compound, space group, method, result
monoclinic Sn₃Te₂Se, "C2/c, No. 15", r²SCAN+rVV10, elastic shear modulus 29.2 GPa; elastic modulus 72.8 GPa; negative ratio of transverse to axial strain 0.25; mass density 6.36 g cm⁻³; K 48.2 GPa; universal anisotropy factor AU 2.8
orthorhombic CrSbF₄, "Pmn2₁, No. 31", r²SCAN+U, electron mass parallel to the c-axis 0.95 m0; a-axis electron effective mass 7.3 m0; electron effective mass along [010] 9.5 m0
Ba3AgTl2, Cmmm, r2SCAN meta-GGA, EFG tensor eigenvalue Vzz for Ag 3.23 ×10²¹ V/m²; η of the EFG at Ag 0.81; EFG tensor eigenvalue Vzz for Tl -5.25 ×10²¹ V/m²; η of the EFG at Tl 0.06
La3Y2Ge3, P63/mcm, r2SCAN meta-GGA, La 5d PDOS per atom integrated over occupied states 2.1; La 5d-band center vs. EF (occupied states) -1.70 eV; La 4f PDOS per atom integrated over occupied states 0.1; La 4f-band center vs. EF (occupied states) -1.40 eV; Y 4d PDOS per atom integrated over occupied states 1.9; Y 4d-band center vs. EF (occupied states) -1.82 eV
orthorhombic Ba₃AgAl₄, "Pmmn, No. 59", r2SCAN meta-GGA, Re(ε) at 633 nm 0.62; imaginary permittivity ε″ at 633 nm 17
hexagonal Ti₄SbAsN₂, "P-6m2, No. 187", r2SCAN meta-GGA, reflectance at 450 nm 49 %; reflectance at 550 nm 53 %; reflectance at 633 nm 55 %; reflectance at 650 nm 55 %
orthorhombic Y₂B₄C, "Immm, No. 71", r2SCAN meta-GGA, volume-normalized absorption cross section of a small nanosphere in water (400–700 nm) 21 μm²/μm³; volume-normalized absorption cross section of a small nanosphere in water (700–1350 nm) 7.8 μm²/μm³
LaSb, P4/mmm, r²SCAN+rVV10, distance between the nearest lanthanum and antimony atoms 3.42 Å
monoclinic Pb₂MnAlO₂(BO₃)₂, "P2₁/c, No. 14", r²SCAN+U, effective mass of holes at 10° to the bc-plane normal 0.87 m0; hole effective mass along the b axis 2.9 m0; mh at 10° to [001] 11 m0
tetragonal SrEuCu₂Se₂F₂, "P4mm, No. 99", r²SCAN shifted to the HSE06 gap, ordinary refractive index at 589 nm 2.49; index of refraction along c at a wavelength of 589 nm 2.31
orthorhombic EuUTe₄, "Imm2, No. 44", r²SCAN+rVV10, Eu 5d partial density of states at the Fermi level per eV per Eu atom 0.10; Eu 4f partial density of states at the Fermi level per eV per Eu atom 3.43; U 6d partial density of states at the Fermi level per eV per U atom 0.062; U 5f partial density of states at the Fermi level per eV per U atom 0.41; Te 5s partial density of states at the Fermi level per eV per Te atom 0.008; Te 5p partial density of states at the Fermi level per eV per Te atom 0.22
La2Rh3IrAs4, P-4m2, r2SCAN meta-GGA, theoretical fundamental gap including spin–orbit effects 0.00 eV
orthorhombic Ca₃Ru, "Cmcm, No. 63", r²SCAN+rVV10, volume-normalized absorption cross section of a small nanosphere in water (400–700 nm) 29 μm²/μm³; volume-normalized absorption cross section of a small nanosphere in water (700–1350 nm) 5.8 μm²/μm³
orthorhombic Rh₅ZnB₂, "Immm, No. 71", r2SCAN meta-GGA, volume-normalized absorption cross section of a small nanosphere in water (400–700 nm) 16 μm²/μm³; volume-normalized absorption cross section of a small nanosphere in water (700–1350 nm) 4.4 μm²/μm³
tetragonal CaLaMo₂O₈, "I-4, No. 82", r²SCAN+U, electron eff. mass (ab plane) 3.6 m0; electron mass parallel to the c-axis 6.4 m0
trigonal VBr₂, "P-3m1, No. 164", r²SCAN+U+rVV10, ΔE to next VB (same spin) 0.00 eV